Calculated properties

trigonal KGdZr4S6 in P-3m1 | DFT-r2SCAN | magnetic moment: 0.00 μB/atom
orthorhombic CuZnO2 in Pmma | DFT-r2SCAN | magnetic moment: 0.00 μB/atom